crystal  system  theory  remark  result
4-atom cluster of manganese on an α-cristobalite SiO2(101) slab terminated with 4.9 single silanols nm⁻²  most stable three-dimensional or standing geometry  r2SCAN+rVV10  its magnetic state differs between methods  shortest Mn-Mn bond length in the cluster 2.69 Å; min. distance to a surface oxygen atom 2.28 Å; Q_Bader of the cluster 0.25 e; total Hirshfeld spin moment of the cluster 19.7 Bohr magnetons; E_adh, frozen free-cluster reference (positive = bound) 0.96 eV
Mn_4 on TiN(111):NH, with NH in all sites of the next N layer  most stable three-dimensional or standing geometry  r2SCAN+rVV10  an idealized termination  shortest Mn-Mn bond length in the cluster 2.58 Å; min. distance to a surface nitrogen atom 2.06 Å; Q_Bader of the cluster 2.41 e; total Hirshfeld spin moment of the cluster 0.6 Bohr magnetons; E_adh, frozen free-cluster reference (positive = bound) 5.43 eV